DFT results

HSE06 predicts that substitutional Cl on the Se site in Ag₂BaSiS₃Se (Cm, no. 8) (1 of 4 replaced) has a calculated largest energy gap near the Fermi level of 1.498 eV and a calculated occupied-unoccupied gap of 0.000 eV.
HSEsol gives Cu₄Ac₄O₄SeS₃ (I4mm, no. 107) a calculated electronic band gap of 2.57 eV.